First-principles data

amorphous InGaZnO4 (cooled at 270 K/ps), O atom (bonded to 3 In and 1 Zn at 1.96 to 2.34 Å), defect-free, quenched sample 1
functional: LAK on r2SCAN geometries
remark: such values missed their lab check; a learned potential made the glass
quadrupole coupling C_Q of ¹⁷O: -3.29 MHz

amorphous In₂O₃ (a-In₂O₃), O atom (bonded to 3 In at 2.02 to 2.09 Å), defect-free, quenched sample 3
functional: r2SCAN with semicore states
remark: such values missed their lab check; a learned potential made the glass
quadrupole coupling C_Q of ¹⁷O: 5.13 MHz